Calculated properties

With BLYP, we obtain for a (001) film of TaC (about 11 Å thick, with Nb for the outermost Ta) an electron work function of 3.32 eV.